DFT results

Calculations on a (010) slab of Ag2VO(P2O7) (space group P21/c) (outermost layer O, subsurface Ag, from the bulk band edges) with r2SCAN+U yield an ionization potential of 6.19 eV. Calculations on the double perovskite Sr2SmSbO6 (001) surface (outermost layer O, subsurface 2 Sr, from the bulk band edges) with HSE06 hybrid DFT (remark: 4f levels left out) yield an ionization potential of 5.35 eV. With r2SCAN+rVV10, we obtain for the GeVTe6 (100) surface (space group C2/m) (outermost layer 2 Te, subsurface 2 Te and Te, from the bulk band edges) an ionization potential of 4.76 eV. Calculations on the rubidium dodecahydro-closo-dodecaborate (110) surface (space group Fm-3) (outermost layer H (out of B2H3), subsurface 2 H, B, B2H2 (out of B2H3) and B2H, from the bulk band edges) with r2SCAN meta-GGA yield an ionization potential of 7.59 eV. With HSE06 hybrid DFT, we obtain for the MgCd4Te5 (100) surface (space group I-4m2) (outermost layer MgCd4Te5, subsurface MgCd4Te5, from the bulk band edges) an ionization potential of 5.85 eV. With r2SCAN+rVV10, we obtain for the Pb9O4Br10 (001) surface (space group P4/n) (outermost layer half a layer of Br, subsurface 5 Br, from the bulk band edges) an ionization potential of 6.80 eV. With HSE06 hybrid DFT, we obtain for the Cu2Al2SeS3 (001) surface (space group C2) (outermost layer S, subsurface Al, from the bulk band edges) an ionization potential of 6.41 eV. Calculations on the barium borophosphate (21-30) surface (space group P3221) (outermost layer O, subsurface half a layer of O, BaP (out of Ba2BP2O2), O (out of 3 O), O (out of BO2), O, half a layer of O, BaBP (out of Ba2BP2O2), BO2, O, 3 O, O, BO (out of BO2) and BaP, from the bulk band edges) with HSE06 hybrid DFT yield an ionization potential of 7.86 eV. With r2SCAN meta-GGA, we obtain for the barium tellurate (100) surface (space group P21/c) (outermost layer O, subsurface Ba, from the bulk band edges) an ionization potential of 5.29 eV. Calculations on the Ti2Mn2CoIrSi2 (100) surface (space group P-4m2) (outermost layer TiMnIrSi, subsurface TiMnCoSi, from the bulk band edges) with HSE06 hybrid DFT yield an ionization potential of 4.62 eV. With r2SCAN+rVV10, we obtain for the C20H31N8O11V3Zn2 (010) surface (space group P1) (outermost layer C, subsurface O, 3 H (out of 4 H) and N, from the bulk band edges) an ionization potential of 6.69 eV. Calculations on the LaNb3O9 (10-1) surface (space group P21/m) (outermost layer 2 O, subsurface La and O, from the bulk band edges) with HSE06 hybrid DFT yield an ionization potential of 6.73 eV. With r2SCAN+rVV10, we obtain for the potassium hexabromostannate (201) surface (space group P4/mnc) (outermost layer half a layer of Br, subsurface half a layer of Br, half a layer of K2Br2, half a layer of Br, Sn, half a layer of Br and K2Br2, from the bulk band edges) an ionization potential of 7.04 eV. With HSE06 hybrid DFT, we obtain for the CrTaF6 (101) surface (space group I4/mmm) (outermost layer Cr, subsurface 2 F, from the bulk band edges) an ionization potential of 5.12 eV. Calculations on the ScNbIr2Sb2 (001) surface (space group Pmn21) (outermost layer half a layer of Ir, subsurface ScSb, from the bulk band edges) with HSE06 hybrid DFT yield an ionization potential of 4.27 eV. Calculations on the MgZn2N2 (0001) surface (space group P-3m1) (outermost layer Zn, subsurface N, from the bulk band edges) with HSE06 hybrid DFT yield an ionization potential of 3.95 eV. With HSE06 hybrid DFT, we obtain for the Bi3ScS6 (11-20) surface (space group R-3) (outermost layer Bi, subsurface S, from the bulk band edges) an ionization potential of 5.84 eV. With HSE06 hybrid DFT, we obtain for the (112) surface of AgCuHgSiS4 (space group I-4) (ending in S over 2 S, from the bulk band edges) an ionization potential of 6.35 eV. Calculations on the columbite-type nickel metavanadate (110) surface (outermost layer O, subsurface O and NiV, from the bulk band edges) with HSE06 hybrid DFT yield an ionization potential of 8.98 eV. Calculations on the sodium orthothioborate (001) surface (space group C2/c) (outermost layer half a layer of Na, subsurface BS3, from the bulk band edges) with HSE06 hybrid DFT yield an ionization potential of 4.45 eV. With r2SCAN+rVV10, we obtain for the (01-18) surface of MgHgTe2 (space group R3m) (ending in HgTe (out of MgHgTe2) over MgHgTe2, from the bulk band edges) an ionization potential of 5.58 eV. With r2SCAN meta-GGA, we obtain for the LuYO3 (21-1) surface (space group C2) (outermost layer 3 O, subsurface 3 O and 3 O, from the bulk band edges) an ionization potential of 6.05 eV. Calculations on the (101) surface of BaVSi2O7 (space group I4/m) (ending in O over O and V, from the bulk band edges) with HSE06 hybrid DFT yield an ionization potential of 7.66 eV. With HSE06 hybrid DFT, we obtain for the iron diboride (010) surface (space group Pnma) (outermost layer B, subsurface Fe, from the bulk band edges) an ionization potential of 6.08 eV.